First-principles data

When interstitially incorporated Sn in amorphous SiO2 (energetically preferred site of each cell, arithmetic mean over cells) is calculated with HSE06 on r²SCAN geometries (remark: not checked against measurements; a learned potential made the glass), the double donor level (+2/+1) above Ev is 3.29 eV and the donor level (+1/0) above Ev is 4.41 eV.
We ran r²SCAN+rVV10 on N on Se's site beside a vacancy of Se across the layer in free-standing monolayer 2H-MoSe2 (remark: such values missed their lab check) and found that its donor level (+1/0) above Ev is 0.42 eV, its donor level (+1/0) below Ec is 1.15 eV, its CTL (+1/0) w.r.t. vacuum is -5.16 eV, its acceptor level (0/-1) above Ev is 1.23 eV, its acceptor level (0/-1) below Ec is 0.34 eV and its CTL (0/-1) w.r.t. vacuum is -4.35 eV.
When cobalt replacing carbon (Co(C)) in 4H-SiC (substitutional site 2a, coordination number 4 with Si ligands, mean bond length at the site 1.89 Å) is calculated with DFT-HSE06 (remark: less sure for a partly filled d or f shell; a charge may not be stable; the host's gap may be too narrow; this method missed its lab check), the donor level (+1/0) above Ev is 2.28 eV, the donor level (+1/0) below Ec is 0.85 eV, the acceptor level (0/-1) above Ev is 2.49 eV and the acceptor level (0/-1) below Ec is 0.65 eV.
We ran DD-r²SCAN on the oxygen self-interstitial (O(i)) in m-HfO2 (ground-state structure at each charge state q) (remark: not checked against measurements) and found that its donor level (+1/0) above Ev is 1.29 eV, its ∂(ε(+1/0) − E_VBM)/∂P is -27 meV/GPa and its pressure coefficient of EC − ε(+1/0) is 35 meV/GPa.